DFT results

We ran HSE on VAu4 (I4/mmm) and found that its B0 is 160 GPa.

When Cu₂LiSi (Fm-3m, No. 225) (pressurized to 20 GPa) is calculated with PET-OMAD-S (machine-learned potential), the B0 is 198 GPa.

When Au5In (P-6m2) is calculated with GGA-PBEsol, the B0 is 142 GPa.

We ran rVV10 on SnIn4S7 (P-3m1) and found that its B0 is 43 GPa.

When Rh2In3 (P-3m1) is calculated with GGA-PBEsol, the B0 is 132 GPa.

We ran GGA-PBEsol on Cd₅MgS₄Te₂ (Cm, No. 8) and found that its B0 is 52 GPa.

When Mg₄Ca₂Te₅S (C2/m, No. 12) is calculated with r²SCAN, the B0 is 48 GPa.

When MoTa₄Nb (P3m1, No. 156) is calculated with PET-OMat-S (machine-learned potential), the B0 is 192 GPa.

We ran GGA-PBEsol on CuLa₂ (I4/mcm, No. 140) and found that its B0 is 39 GPa.

We ran GGA-PBEsol on SnTi₃C (Pm-3m, No. 221) and found that its B0 is 162 GPa.

When Sn7S5SeTe (R3m) is calculated with GGA-PBEsol, the B0 is 58 GPa.

We ran PET-OMat-S (machine-learned potential) on TaRh2Cu (P4/mmm) and found that its B0 is 226 GPa.

When SnAg₂MgS₄ (P-42m, No. 111) is calculated with GGA-PBEsol, the B0 is 61 GPa.

When Pb₃SSe₂ (C2/m, No. 12) is calculated with PET-OMat-S (machine-learned potential), the B0 is 48 GPa.

We ran HSE on CdCu₂GeS₂Se₂ (Fmm2, No. 42) and found that its B0 is 65 GPa.

When BiZn₂Sr₂SbF₂ (P4mm, No. 99) is calculated with HSE (remark: doubtful: the cell is unstable against strain in DFT), the B0 is 47 GPa.